BLYP run on cubic CoN (F-43m), (110) plane strained biaxially by -1% finished: mean atomic volume = 9.9 Å³ per atom
hybrid DFT (HSE06) run on KLi2LaBr6 (R3) finished: calculated minimum direct band gap = 5.740 eV
PET-OMat-S (machine-learned potential) run on trigonal ordered In0.5Sc0.5N (P-3m1) finished: E_f = -0.84 eV atom⁻¹
OFR2 run on trigonal Ta2WVS8 (P3m1) finished: maximum spin magnetic moment on a single atom = 0.946 Bohr magnetons
hybrid DFT (HSE06) run on tetragonal TaCo2Al5 (I4/mmm) finished: K0 = 162 GPa
DFT (r2SCAN) run on tetragonal ordered In0.5Ga0.5Se (P4/mmm) finished: near-Fermi-level density of states (DOS, window half-width ≈ 0.2 eV) = 0.372 states/eV per atom, mean Fermi speed = 8.345 10⁵ m/s
DFT (PBEsol) run on orthorhombic KBa2BiO5 (Immm), (010) plane strained biaxially by -1.5% finished: electron effective mass = 0.73 mₑ
DFT (r2SCAN) run on cubic TiMo3 (Fm-3m), (111) plane strained biaxially by +1% finished: mean atomic volume = 15.7 Å³ per atom
RPA@r²SCAN run on rhombohedral Au2Cu3 (R-3m) finished: E_f = 0.02 eV atom⁻¹
PET-OMat-S+D3(BJ) (machine-learned potential) run on LaSc6InN8 (C2/m) finished: E_f = -1.65 eV atom⁻¹
DFT (PBEsol) run on A15 V3Sn (Pm-3n) finished: softest optical mode frequency at q = 0 (negative if unstable) = 92.13 1/cm
DFT (r2SCAN) run on tetragonal TiNi2Al (P4/mmm) finished: near-Fermi-level density of states (DOS, window half-width ≈ 0.2 eV) = 0.771 states/eV per atom, mean Fermi speed = 3.547 10⁵ m/s